Computed values

r2SCAN+rVV10 run on (101)-oriented alpha-cristobalite SiO2 with 4.9 Q3 Si-OH surface sites per nm², band of the Si-O stretch of OH bonded to Si (mixed with the motion of the slab's own bonds; the lower in wavenumber of 2 such; 2 modes per cell) at the reacting site after the step O-H* + SiMe3(NEt2) → O-SiMe2(NEt2)* + CH4, in-plane cell area of 1.6 nm² (remark: such values missed their lab check in r2SCAN+rVV10; the product may have lower forms) finished: mean harmonic wavenumber weighted by IR intensity = 909 cm⁻¹, harmonic band position after H → D exchange = 865 cm⁻¹